Q: What does r2SCAN meta-GGA give for Gd2N (P-3m1)?
A: The ρ_calc is 8.09 g/cc, the energy above the convex hull of competing phases is 9 meV atom⁻¹ and the electronic density of states at the Fermi level N(EF) is 0.35 per eV per atom.

Q: What does r2SCAN meta-GGA give for Al2Cu3 (No. 164)?
A: The average interband ε2 from 800 to 2500 nm is 24.5, the volume-normalized absorption cross-section of a small spherical particle in water, averaged over λ = 700–1350 nm is 3.8 μm² per μm³ and the volume-normalized absorption cross-section of a small spherical particle in water, averaged over λ = 400–700 nm is 20.5 μm² per μm³.

Task: estimate the r2SCAN meta-GGA result for Li3O8Ru4 (No. 160).
Answer: enthalpy of formation -1.34 eV per atom

Q: What does r²SCAN+rVV10 give for Ag2S2SnTe (No. 44)?
A: The enthalpy of formation is -0.23 eV per atom.

Task: estimate the derived from AMSET without the carriers' screening of phonons (r²SCAN's bands fitted to HSE06's, with spin-orbit coupling), and from the phonons' Boltzmann equation (r²SCAN+rVV10) result for NaCl-type MgTe (temperature: 300).
Answer: figure of merit zT at 900 K and optimal electron doping, with κl scaled from its 300 K value 0.56

Q: What does r2SCAN meta-GGA give for CoNbSn half-Heusler?
A: The bulk modulus is 169 GPa.

Task: estimate the Boltzmann equation in the hybrid HSE06 result for LaN4O2P2Sc (No. 15) (temperature: 300).
Answer: direction-averaged lattice thermal conductivity κ_lat at room temperature from the HSE06 phonon BTE 9.51 W/m-K, min. principal κL (300 K, BTE, HSE06) 5.90 W/m-K, max-to-min anisotropy ratio of the phonon thermal conductivity at room temperature from HSE06 BTE calculations 2.19, avg. phonon linewidth/frequency (300 K, BTE, HSE06) 1.06 % and κC/(κP + κC) at room temperature (phonon BTE, HSE06) 3.97 %

Task: estimate the r²SCAN+rVV10 result for CuZn2 (No. 63).
Answer: ρ_calc 8.45 g/cc, energy above the convex hull of competing phases 26 meV atom⁻¹, cohesive energy of the solid 2.59 eV per atom and electronic density of states at the Fermi level N(EF) 0.23 per eV per atom
In the lab, CuZn2 (danbaite, cubic) shows a density of 7.36 g/cm³ (calculated from cell, X-ray).

Task: estimate the r2SCAN meta-GGA result for ScW2C3 (P63/mmc).
Answer: photon-energy span of the hyperbolic band 0.00 eV, C* (CIE L*C*h) 10, CIE 1976 lightness (L*) 66, a* -2, b* component in CIE L*a*b* color space -9 and lowest principal plasma energy 3.88 eV

Task: estimate the r2SCAN meta-GGA result for OSi3Y (No. 164).
Answer: shear modulus G 64 GPa and Young's modulus E 158 GPa

Task: estimate the r2SCAN meta-GGA result for BRu (No. 194).
Answer: square-wire resistivity ρ (w = 8 nm, T = 300 K) 16.9 uOhm cm, τ_Drude (300 K, r2SCAN, SOC-corrected where applicable) 5.3 fs, Ziman resistivity ρe-ph at T = 77 K (r²SCAN plus SOC correction, if any) 3.35 uOhm cm, ħω_p (r2SCAN, incl. any SOC correction) 6.32 eV, temperature coefficient of the phonon-limited resistivity at room temperature (r2SCAN, with any spin-orbit correction) 0.383 % per K and maximum-to-minimum directional resistivity ratio from r2SCAN with any spin-orbit coupling correction 2.64

Task: estimate the r2SCAN meta-GGA result for GaLaY2 (No. 123).
Answer: largest atom-resolved magnetic moment 0.35 μB, magnetic polarization J 0.00 T, abs(P(EF)) 0.00 % and ferromagnetic stabilization energy relative to the lowest competing magnetic order -37 meV per magnetic atom